Within PBEsol with the coupling to phonons, RhSbZn (F$\bar{4}$3m) is found to have a γ of 7.30 mJ/(mol K²).

AsGa was studied in DD-RSH-CAM with spin-orbit coupling, where its theoretical band gap equals 1.4 eV. In experiments on it, the band gap is 1.42 eV (cubic, direct).

Within the Bethe-Salpeter equation (on r2SCAN's bands), delafossite AgLuO$_{2}$ (R$\bar{3}$m) (gap: G0W0) is found to have a lowest singlet exciton binding energy from the Bethe–Salpeter equation of 0.317 eV.

CaIPo (P4/nmm) was studied in r2SCAN+rVV10, where its net spin moment equals 0.0 μB per atom.

Within r2SCAN+rVV10, GaSnSr$_{2}$ (Amm2) is found to have a calculated density of 4.64 g/cc, an energy above the lowest-energy combination of other phases of 33 meV per atom, a cohesive energy per atom of 3.29 eV/atom and a DOS at E$_{F}$ of 0.33 per eV per atom.

AsBa$_{3}$Ga$_{3}$O$_{14}$Si$_{2}$ (P321) was studied in PBEsol, where its net spin moment equals 0.0 μB per atom.

Within r²SCAN, Ta$_{7}$Ti (I4/mmm) is found to have a theoretical band gap of 0.0 eV.

Within r2SCAN+rVV10, PdSi3P4 (P-43m) is found to have a theoretical band gap of 0.5 eV.

Br$_{2}$Mg$_{9}$Se$_{8}$ (R$\bar{3}$m) was studied in a fit to the RPA's screening (on r2SCAN's bands), where its inverse screening length equals 1.22 Å⁻¹.

Within PBEsol, Ba$_{2}$Pt (P$\bar{3}$m1) is found to have a phonon contribution to the resistivity at T = 300 K along the best-conducting axis of 20.49 μΩ cm, a ρ$_{max}$/ρ$_{min}$ over crystal directions of 1.49, a ρ$_{ph}$(77 K) from Ziman's resistivity formula of 5.32 μΩ cm, a phonon-limited TCR at 300 K of 0.34 % per K, a τ$_{Drude}$(300 K) of 31.2 fs and a PBEsol plasma energy of 2.61 eV.

In$_{2}$NaSn (P4/mmm) was studied in r²SCAN, where its formation energy from the elements equals -0.1 eV/atom.

Within HSE06, Li2S (Pnma) is found to have a theoretical smallest direct gap of 5.16 eV.

ScHfON (P4/mmm) was studied in r²SCAN, where its formation energy from the elements equals -2.4 eV/atom.

Cl$_{6}$Sn$_{2}$Sr (P$\bar{6}$2m) was studied in HSE06, where its theoretical band gap equals 3.2 eV.

Within r²SCAN, BeSiTe$_{4}$Tl$_{2}$ (I$\bar{4}$2m) is found to have an ion-clamped dielectric constant of 10.97.

Within r²SCAN, F$_{2}$Pb (Pmn2$_{1}$) is found to have a net spin moment of 0.0 μB per atom.

ThRu3Si2 (P6/mmm) (wavelength: 633, thickness: 10) was studied in PBE, where its volume-normalized absorption cross-section of a small spherical particle in water, averaged over λ = 700–1350 nm equals 4.5 μm² per μm³ and its mean interband contribution to Im ε between 800 and 2500 nm equals 33.9.

F$_{3}$MgNa (Pnma) was studied in r2SCAN, of the electrons alone, at long wavelengths, where its linear birefringence equals 0.001 and its refractive index equals 1.380. As measured, F3MgNa (Pnma) has a size of the birefringence of 0.003 (neighborite, at 589 nm) and a refractive index of 1.364 (orthorhombic perovskite (neighborite), at 589 nm).

H$_{7}$Mg$_{2}$Rh (Fm$\bar{3}$m) was studied in r²SCAN, where its net spin moment equals 0.0 μB per atom.

Ag$_{2}$BaGeSn (I4mm) was studied in LDA, where its calculated density equals 7.80 g/cc and its DOS at E$_{F}$ equals 0.35 per eV per atom.

Within r²SCAN, fluorite O$_{2}$Zr (remark: without LO-TO splitting) is found to have a maximum zone-center phonon frequency (no LO-TO splitting) of 575 cm^-1. In the lab, O2Zr (monoclinic, P21/c) shows a highest zone-centre phonon of 757 cm⁻¹ (highest Raman-active mode, Raman spectroscopy).

Within the learned potential PET-MAD, at its own relaxed structure and not DFT's, AlLi$_{3}$ (Pm$\bar{3}$n) is found to have a V$_{0}$ (MLIP-relaxed structure) of 17.45 Å3/atom, an E$_{f}$ (MLIP energies, MLIP-relaxed geometries) of -0.021 eV/atom and a MLIP energy above competing phases (MLIP-relaxed structures) of 115 meV per atom.

AsO$_{8}$PSb$_{2}$ (P$\bar{1}$) was studied in r²SCAN, where its electron effective mass m* equals 1.55 mₑ.

BrCuP$_{4}$S$_{3}$ (P$\bar{1}$) was studied in r2SCAN+rVV10, where its net spin moment equals 0.0 μB per atom.